{"formula": "W₂IrRh", "case": "(110) slab, about 8 Å thick, with copper in place of the outermost rhodium", "xc": "DFT (PBEsol)", "work function [eV]": 4.62}
{"formula": "Nb₂Co₃Ge", "sg": "P6₃/mmc", "case": "(101̄0) facet, 4.2 Å thin film", "xc": "r2SCAN meta-GGA", "work function [eV]": 4.02}
{"formula": "Cr", "sg": "Im-3m", "case": "(311) surface, 3.8 Å film", "xc": "DFT (PBEsol)", "remark": "doubtful", "work function [eV]": 4.08, "observed": "Cr (Im-3m): work function = 4.4 eV (polycrystal, preferred literature value)"}
{"formula": "Au₂CuSn₄", "sg": "C2/m", "case": "(001) facet, 11.7 Å thin film", "xc": "DFT (PBEsol)", "work function [eV]": 4.36}
{"formula": "AuInBi", "sg": "P3m1", "case": "(112̄0) facet, 9.4 Å thin film", "xc": "BEEF-vdW", "work function [eV]": 4.36}
{"formula": "RhCoAl2", "sg": "Fm-3m", "case": "(110) surface, 16.4 Å film", "xc": "r2SCAN meta-GGA", "work function [eV]": 4.95}
{"formula": "WC-type HfS", "sg": "P6̄m2", "case": "(112̄0) facet, 10.1 Å thin film", "xc": "TASK", "work function [eV]": 2.91}
{"formula": "WMo2O8", "sg": "P-3m1", "case": "sheet, 1 layer", "xc": "DFT-LDA", "work function [eV]": 6.04}
{"formula": "Ti2NiAl", "sg": "I4/mmm", "case": "(100) surface, 4.1 Å film", "xc": "HSEsol", "work function [eV]": 4.16}
{"formula": "In₃GaSe₃S", "case": "Sn-on-Ga substitution in a sheet, on 1 of 4 sublattice sites", "xc": "WC", "remark": "doubtful", "work function [eV]": 4.60}
{"formula": "CoV", "sg": "Pm-3m", "case": "(110) surface, 12.1 Å film", "xc": "r2SCAN meta-GGA", "remark": "doubtful", "work function [eV]": 4.39}
{"formula": "Ca₂YZn₃", "sg": "P4/mmm", "case": "(110) facet, 5.0 Å thin film", "xc": "r2SCAN+SOC", "work function [eV]": 3.08}
{"formula": "MnNi₃Ga₂", "sg": "P3̄m1", "case": "(101̄0) facet, 3.5 Å thin film", "xc": "DFT-LDA", "work function [eV]": 4.65}
{"formula": "AgCuAu₂Sn₂", "sg": "Immm", "case": "(100) facet, 4.0 Å thin film", "xc": "WC", "remark": "doubtful", "work function [eV]": 4.09}
{"formula": "V₄CrCo", "sg": "P4/mmm", "case": "(110) facet, 8.2 Å thin film", "xc": "DFT-LDA", "work function [eV]": 4.91}
{"formula": "LaYRuCu", "sg": "F4̄3m", "case": "(110) facet, 12.2 Å thin film", "xc": "vdW-DF3-opt1", "work function [eV]": 3.18}